With HSE06, we obtain for a defect pair of a gallium-on-arsenic antisite defect and an arsenic vacancy in AsGa (energetically preferred configuration in each charge state) (remark: a charge isn't stable at this strain) a formation energy change ΔE_form of the defect in charge state 0 for a +1.5% hydrostatic change in cell volume of 32 meV and an E_f(ε) − E_f(0) for charge state q = 0, biaxial strain ε = +2% in the (001) plane, most favorable orientation of -31 meV.